{"compound": "AgBaN", "space_group": "C2/c", "system": "ε = +2.4% along [010], all other strain components zero", "method": "r²SCAN", "strain energy [meV per atom]": 3.020, "uniaxial stress (tension positive) [GPa]": 1.967}
{"compound": "B₄PAsSb₂", "space_group": "Amm2", "method": "MACE-MPA-0 (machine-learned potential)", "lowest q = 0 optical phonon frequency ν_opt (minus sign if imaginary) [cm-1]": 85.41}
{"compound": "W₄TaZrHf₂Si₄", "space_group": "Amm2", "method": "optB88-vdW", "atomic volume [Å3/atom]": 16.3}
{"compound": "Zr₄N₄AtI₃", "space_group": "Fmm2", "method": "PET-MAD-S 1.6+D3(BJ) (machine-learned potential)", "atomic volume [Å3/atom]": 24.4}
{"compound": "Al₄Co₅Ti", "space_group": "P4/mmm", "method": "r²SCAN", "remark": "doubtful", "net magnetic moment μ [μB per atom]": 0.11}
{"compound": "PbSnZn2Se4", "space_group": "R3m", "method": "LDA", "electronic DOS in a window of about ±0.2 eV centered on the Fermi energy [states/eV per atom]": 0.075}
{"compound": "In₂Sc₂La₃N₇", "space_group": "I4/mmm", "system": "using the Y₃Sc₂In₂N₇ cell parameters", "method": "GGA-PBEsol", "electronic DOS in a window of about ±0.4 eV centered on the Fermi energy [states/eV per atom]": 0.088}
{"compound": "Hf₄Ba₅Te₁₃", "space_group": "I4/mmm", "method": "GGA-PBEsol", "ΔE_f [eV per atom]": -1.12}
{"compound": "In2AlPSb2", "space_group": "F222", "method": "HSE", "electronic DOS in a window of about ±0.2 eV centered on the Fermi energy [states/eV per atom]": 0.321}
{"compound": "Ni₂ZnBr₆", "space_group": "P3̄1m", "system": "using the CdNi₂Br₆ cell parameters", "method": "r2SCAN+rVV10", "average nearest-neighbor distance [angstrom]": 2.576, "mean Zn-site bond distance (CN = 6) [angstrom]": 2.628}
{"compound": "Hf2Cu6C", "space_group": "Fm-3m", "method": "GGA-PBEsol", "density [g/cm^3]": 10.71, "average nearest-neighbor distance [angstrom]": 2.177, "cell parameter a [angstrom]": 7.749, "mean first-shell distance ⟨R⟩ for the Cu site [angstrom]": 2.016}
{"compound": "LiAuK₂Te₂", "space_group": "C2/m", "method": "PBEsol+D3(BJ)", "ΔE_f [eV per atom]": -0.69}
{"compound": "As₂S₂Se", "space_group": "Pnnm", "method": "GGA-PBEsol", "Debye temperature from elastic wave velocities [K]": 313.1}
{"compound": "V₂Se₅", "space_group": "Pmmn", "method": "HISS", "conduction-band effective mass [m₀]": 0.45}
{"compound": "In₂NaAgS₄", "space_group": "I4̄2m", "method": "OFR2", "remark": "doubtful", "orientationally averaged effective hole mass (harmonic average) [m₀]": 0.583}
{"compound": "γ-PbCsI₃", "space_group": "Pnma", "system": "-0.75% (001) biaxial strain", "method": "M06-SX", "calculated band gap [eV]": 3.50}
{"compound": "GaKBr₆", "space_group": "P1", "system": "[001] axis strained uniaxially by -3%", "method": "r2SCANh", "calculated band gap [eV]": 3.16}
{"compound": "Zr6CrAs2", "space_group": "P-62m", "system": "at 20 GPa", "method": "GGA-PBEsol", "electronic DOS in a window of about ±0.2 eV centered on the Fermi energy [states/eV per atom]": 0.649}
{"compound": "Al₂CuNiRh", "space_group": "P3m1", "system": "at p = 3 GPa", "method": "GGA-PBEsol", "electronic DOS in a window of about ±0.2 eV centered on the Fermi energy [states/eV per atom]": 0.472}
{"compound": "Cd₂Pb₂SSe₃", "space_group": "Cm", "method": "GLLB-SC", "remark": "doubtful", "conduction-band effective mass [m₀]": 0.22}
{"compound": "ZnMgCs₂P₂", "space_group": "P4̄m2", "method": "r²SCAN", "atomic volume [Å3/atom]": 28.0}
{"compound": "Al₃Ni₂Mn", "space_group": "P4/mmm", "method": "GGA-PBEsol", "remark": "not the ground state", "atomic orbital magnetic moment (most magnetic element) [Bohr magnetons]": 0.023, "Voigt-Reuss-Hill Poisson ratio ν_VRH": 0.280, "speed of sound (longitudinal, polycrystalline) [km s⁻¹]": 6.835, "S-wave velocity of the polycrystalline material [km s⁻¹]": 3.779, "Debye temperature from elastic wave velocities [K]": 547.2}
{"compound": "K3Rb3H4Br2", "space_group": "C2", "method": "r2SCAN+D4+SOC", "remark": "doubtful", "orientationally averaged effective hole mass (harmonic average) [m₀]": 3.227}
{"compound": "Sn₂Nb", "space_group": "Fddd", "measured": "band gap = 0 eV (a metal, no gap)", "method": "MS0", "calculated band gap [eV]": 0.00}
{"compound": "BaNb4O6", "space_group": "P4/mmm", "method": "LDA", "calculated band gap [eV]": 0.00}
{"compound": "TlCs₂Cl₅", "space_group": "I4mm", "system": "[110] axis strained uniaxially by +0.75%", "method": "LDA", "conduction-band effective mass [m₀]": 0.46}
{"compound": "TaNiB", "space_group": "Cmcm", "method": "GGA-PBEsol", "electronic DOS in a window of about ±0.2 eV centered on the Fermi energy [states/eV per atom]": 0.347}
{"compound": "Co₃MnHf₂", "space_group": "R3̄m", "system": "-0.5% (0001) biaxial strain", "method": "GGA-PBEsol", "strain perpendicular to the (0001) plane [%]": 0.387}
{"compound": "HgCo₂RhSc₄", "space_group": "R3̄m", "system": "(0001) plane strained biaxially by +2.4%, remaining dimensions unchanged", "method": "PBEsol+DMFT", "largest paramagnetic-state d-shell local moment at long times [Bohr magnetons]": 0.479, "largest instantaneous d-shell magnetic moment [Bohr magnetons]": 1.499, "QP mass enhancement": 1.551}
{"compound": "HfFe4Pd", "space_group": "F-43m", "method": "HSE", "atomic volume [Å3/atom]": 14.3}
{"compound": "CaSrNI", "space_group": "P6̄m2", "method": "r²SCAN", "bulk elastic modulus [GPa]": 50}
{"compound": "ordered Zr₀.₅Ti₂.₅S₄", "space_group": "Cmmm", "method": "r²SCAN", "ΔE_f [eV per atom]": -1.58}